DFT results

CaGa₂SiN₄ (space group I-42m) was studied in DFT-HSE06, where its lattice parameter along the a axis equals 4.894 Å and its lattice parameter c equals 7.809 Å.

P_Te (site 1 of 4) in WTiMo₂Te₈ (space group P-6m2) (1 in every 24 substituted) was studied in BEEF-vdW, where its D(E) averaged from about 0.4 eV below to about 0.4 eV above E_F equals 0.369 states/eV per atom.

Within DFT (LDA), Nb₂Ru (space group Fmmm) (remark: doubtful: the average over energy may be far from the value at the Fermi level itself, and can even change the other way) is found to have a D(E) averaged from about 0.4 eV below to about 0.4 eV above E_F of 0.874 states/eV per atom.

Within DFT (LDA), ScTiAg₄ (space group P4/mmm) is found to have a D(E) averaged from about 0.2 eV below to about 0.2 eV above E_F of 0.501 states/eV per atom, a spin polarization ratio near the Fermi energy of 14.64 % and a largest on-site spin moment of 0.546 μ_B.

Within DFT-HSE06, La₂YScO₆ (space group P-6m2) is found to have a mean atomic volume of 20 Å³ per atom.

Within DFT-PBEsol, neutral V_C (site 2 of 3) in Zr₄NbC₅ (space group R-3m) (calculated in a cell of 30 atoms) is found to have a D(E) averaged from about 0.4 eV below to about 0.4 eV above E_F of 0.251 states/eV per atom.

Within MACE-MPA-0 (machine-learned potential), a neutral In vacancy in ZrIn2Ga (space group P4/mmm) (32-atom cell, from the pure elements) is found to have a formation energy of 0.2 eV.

The (110) surface of FeRh₅Ga₄ (space group P4/mmm) (t_film = 8.4 Å) was studied in r²SCAN+rVV10, where its work function φ equals 5.0 eV.

Pt_Al in B2 PdAl (1 in every 16 substituted) was studied in TM (remark: doubtful), where its substitution energy E_sub equals 0.6 eV.

Within DFT-r2SCAN, neutral Sr_Rh in SrRhNiGa₂ (space group I-4m2) (calculated in a cell of 25 atoms) is found to have a mean outward relaxation of the nearest neighbours around the defect of 0.312 Å and a maximum host-atom displacement of 0.317 Å.

La₂PdSb₂ (space group P6₃mc) was studied in DFT-HSE06 (remark: doubtful), where its D(E) averaged from about 0.4 eV below to about 0.4 eV above E_F equals 0.140 states/eV per atom.

Within rMS-RPBEl, S substituting for Cl in K4HClBr2 (space group P2/m) (1 in 4) (remark: doubtful: differences from other cells or methods may come from unequal k-meshes, smearings or other settings) is found to have a largest on-site spin moment of 0.513 μ_B.

The (10-10) surface of YScSb₂ (space group P-3m1) (t_film = 14.5 Å) was studied in DFT (LDA) (remark: doubtful: it includes the strain energy of another functional's geometry), where its surface energy per unit area equals 1.0 J m-2.

Within DFT-PBEsol, AuAlS2 (space group R-3m) is found to have a lowest zone-center optical phonon frequency (negative if imaginary) of 88.24 cm-1.

Within mBEEF, Bi_As in beta-As₂Te₃ (space group R-3m) (1 in every 14 substituted) (remark: doubtful: it includes the strain energy of another functional's geometry) is found to have a substitution energy E_sub of -0.3 eV.

P_N in tetragonal ADA (H₆AsNO₄) (1 in every 4 substituted) was studied in r²SCAN+D3(BJ)-ATM, where its substitution energy E_sub equals 3.2 eV.

A sheet of As2SSe2 (space group R-3m) (1 layer) was studied in PBEsol+D3(BJ), where its energy of cleavage equals 0.7 J m-2.

The (110) surface of MnRu₅Al₄ (space group P4/mmm) (t_film = 4.2 Å) was studied in DFT-PBEsol, where its D(E) averaged from about 0.2 eV below to about 0.2 eV above E_F equals 1.243 states/eV per atom, its spin polarization ratio near the Fermi energy equals -5.99 % and its largest on-site spin moment equals 2.781 μ_B.

Within HSE06@PBE, a nanosheet of rhombohedral InSe (1L nanosheet) is found to have an ionization potential of 6.4 eV.

Cu2Sb3 (space group R-3c) was studied in DFT-PBEsol, where its lowest zone-center optical phonon frequency (negative if imaginary) equals 21.95 cm-1.

Within HSE12, the (110) surface of TaPdZn2 (space group P4/mmm) (6.1 Å film) (remark: doubtful: the k-mesh, or the interpolation on it, may be too coarse) is found to have a D(E) averaged from about 0.2 eV below to about 0.2 eV above E_F of 0.521 states/eV per atom.

Within r²SCAN+SOC, the (10-10) surface of ScZr₈ (space group P6/mmm) (t_film = 22.3 Å) is found to have a D(E) averaged from about 0.2 eV below to about 0.2 eV above E_F of 0.943 states/eV per atom.

Within DFT-PBEsol, CaCoO₂ (space group Cmmm) (remark: doubtful) is found to have a mean atomic volume of 12 Å³ per atom.

Neutral P_Sb (site 2 of 3) in ordered InP₀.₆₂₅Sb₀.₃₇₅ (space group Pm) (calculated in a cell of 32 atoms) was studied in DFT (LDA), where its computed highest occupied to lowest unoccupied eigenvalue gap equals 0.000 eV.

Within HSE06@PBE, the (110) surface of Ba₂MgSO₆ (space group Fm-3m) (t_film = 5.5 Å) is found to have an electron affinity (EA) of 2.8 eV.

Au_Ni in CoNi₂Al₄ (space group R-3m) (1 in every 8 substituted) was studied in PBEsol+DMFT, where its largest local d moment surviving at long times in the paramagnet equals 0.124 μ_B and its highest instantaneous on-site magnetic moment of the d electrons equals 1.336 μ_B.

Ca_Cr in L12 CrPt₃ (1 in every 8 substituted) was studied in DFT-r2SCAN (remark: doubtful), where its total spin magnetic moment of the cell equals 20.96 μ_B.

The (10-10) surface of La2Pd4InAl (space group P-3m1) (11.7 Å film) was studied in PET-OMat-S (machine-learned potential), where its surface energy per unit area equals 1.2 J m-2.

Within DFT-r2SCAN, neutral In_Zn in ZnInNO (space group Pca2₁) (relative to the pure elements, supercell of 32 atoms) is found to have a formation energy of 0.7 eV.

Within DFT-PBEsol, Cr₃Ni₁₂Zn (space group P4/mmm) is found to have an elastic modulus C13 of 177.4 GPa, an elastic modulus C33 of 311.2 GPa, an elastic modulus C44 of 151.3 GPa, a largest on-site spin moment of 2.054 μ_B and a Poisson's ratio (Voigt–Reuss–Hill average) of 0.288.

The (110) surface of Cu₂HgSiSe₂Te₂ (space group Fmm2) (t_film = 8.9 Å) was studied in DFT-r2SCAN, where its surface energy per unit area equals 0.5 J m-2.

Lu_Nb (12-fold site) in Nb₅Se₄ (space group I4/m) (1 in every 15 substituted) was studied in DFT-r2SCAN, where its lattice parameter along the a axis equals 10.01 Å, its lattice parameter c equals 3.453 Å, its average of the 12 shortest interatomic distances from the doping site equals 2.943 Å and its relative change in volume per atom equals 1.386 %.